Simulation summary

At the HSE level, Fe3As [Pm-3n] shows a volume of 13.1 Å³/atom. According to HSE, trigonal NbWAl₁₀ [P312] has a computed band-gap energy of 0.00 eV.